SrYAu2Zn2 in C2/m | SevenNet-l3i5 (machine-learned potential) | B0: 50 GPa
Ca2MgO3 in P-3m1 | rigid-ion Morse (force field) (remark: without LO-TO splitting) | highest phonon wavenumber at q = 0 (without LO–TO splitting): 626 cm^-1